## ZrPd2Zn2 (space group P4/mbm), (101) surface, 10.6 Å film
r2SCAN results
work function: 4.0 eV

## TiPt2Cu (space group P4/mmm), (110) surface, 6.8 Å film
r2SCAN+SOC results
work function: 4.9 eV

## CoPt2Cu2 (space group R-3m, No. 166), (10-11)-oriented surface, 9.2 Å film
PBEsol results
work function: 5.1 eV

## BaCa2Mg2In2 (space group R-3m, No. 166), (11-20)-oriented surface, 10.2 Å film
r2SCAN results
work function: 3.3 eV

## CuIn5 (space group I4/mcm), (100) surface, 10.4 Å film
WC results
work function: 3.9 eV

## Nb2VC2 (space group C2/m, No. 12), (001)-oriented surface, 22.1 Å film
v2-sregTM results
work function: 3.4 eV

## Mn2FeSn (space group F-43m, No. 216), (110)-oriented surface, 8.4 Å film
rMS-RPBEl results
work function: 4.1 eV

## Hf4GePN2 (space group P-6m2, No. 187), (11-20)-oriented surface, 4.9 Å film
r2SCAN results
work function: 3.5 eV

## SnTe5 (space group P2/m), (100) surface, 16.4 Å film
optB86b-vdW results
work function: 5.2 eV

## TiTa2NbC4 (space group I-4m2, No. 119), (100)-oriented surface, 8.8 Å film
HSE06 results
work function: 3.5 eV

## GdB2, (11-20) surface slab, about 8 Å thick, with Y for the outermost Gd
PBEsol results
work function: 3.1 eV

## NbRuAu (space group Cmcm, No. 63), (100)-oriented surface, 7.6 Å film
r2SCAN results
work function: 4.2 eV

## YIr3 (space group C2/m, No. 12), (100)-oriented surface, 4.3 Å film
PBEsol results
work function: 4.4 eV

## NiAs-type TiSe, (11-20)-oriented surface, 10.1 Å film
LDA results
work function: 4.2 eV

## BaZn3Ga (space group I4mm, No. 107), (100)-oriented surface, 4.5 Å film
HSE12s results
work function: 2.8 eV

## ScMnRuSi2 (space group I-4m2, No. 119), (100)-oriented surface, 5.8 Å film
r2SCAN+rVV10 results
work function: 4.4 eV

## ScAuGa (space group P63/mmc, No. 194), (11-20)-oriented surface, 8.8 Å film
mBEEF results
work function: 4.5 eV

## CuIn (space group P6/mmm, No. 191), (10-10)-oriented surface, 15.3 Å film
BEEF-vdW results
work function: 4.4 eV

## Co3Al4 (space group R-3m, No. 166), (0001)-oriented surface, 12.8 Å film
WC results
work function: 4.5 eV

## Rh2Ni3 (space group Immm, No. 71), (001)-oriented surface, 12.8 Å film
HSE12s results
remark: doubtful: the cells may be in different spin or electronic states, so their differences needn't come from the stated change
work function: 4.2 eV

## V4WRu, (110) surface slab, about 8 Å thick
PBEsol results
work function: 4.8 eV

## PtIn2 (space group Fm-3m), (311) surface, 3.8 Å film
LDA results
work function: 3.9 eV

## PtTeSe4 (space group C2/m), sheet, 3 layers
LDA results
remark: doubtful
work function: 5.3 eV

## BeSe, As atom occupying a Se lattice site (As_{Se}) in a sheet, 3.12% As
HSE06 results
remark: doubtful
work function: 5.9 eV

## TaMoS2Se2, P atom occupying a S lattice site (P_{S}) (next to 2 Mo and 1 Ta) in a sheet, 1 in 12
HSE06 results
remark: doubtful
work function: 5.8 eV

## RhSn2 (space group I4/mcm, No. 140), (101)-oriented surface, 6.4 Å film
PBEsol results
work function: 4.4 eV

## PtSi, (100) surface slab, about 8 Å thick, with Ge for the outermost Si
LDA results
work function: 5.1 eV

## FePd3Cu (space group Cmcm, No. 63), (100)-oriented surface, 5.8 Å film
r2SCAN+rVV10 results
work function: 4.8 eV

## Rh2NiIn3 (space group P-3m1, No. 164), (10-10)-oriented surface, 3.9 Å film
WC results
work function: 4.0 eV

## ZrTiC2 (space group R-3m, No. 166), (11-20)-oriented surface, 4.8 Å film
PBEsol results
work function: 3.7 eV

## hexagonal CrSi2, (0001)-oriented surface, 10.5 Å film
r2SCAN results
work function: 4.2 eV
measured: CrSi2 (P6222): work function = 3.78 eV

## Hf2RhZn, (110) surface slab, about 9 Å thick
r2SCAN results
work function: 4.3 eV